Calculated properties

Ba₂ErPO₆ (Fm-3m, #225) by HSE06 hybrid DFT -> net magnetic moment μ 0.3 μ_B/atom
GdScCu2O2Te2 (P4mm) by GGA-PBEsol -> net magnetic moment μ 0.9 μ_B/atom
Ca₂Co₃Cu (R-3m, #166), on the lattice of Ca2Co3Au by r2SCAN meta-GGA -> net magnetic moment μ 0.7 μ_B/atom
NbV2Au9 (P-3m1) by optB86b-vdW -> net magnetic moment μ 0.5 μ_B/atom
CoPt₈ (I4/mmm, #139), +1.5% biaxial strain in the (001) plane, other dimensions held by HSE03 -> net magnetic moment μ 0.6 μ_B/atom
FeCu₂Ga₄ (I4/mmm, #139), on the lattice of FeCu2Al4 by PBEsol+SOC -> net magnetic moment μ 0.1 μ_B/atom
Mg₂MnHf₃Ir₆ (Immm, #71) by DFT-LDA -> net magnetic moment μ 0.4 μ_B/atom
BaSrFe₂C₆ (Fm-3m, #225), on the lattice of BaSrFe2O6 by PBEsol+SOC -> net magnetic moment μ 0.4 μ_B/atom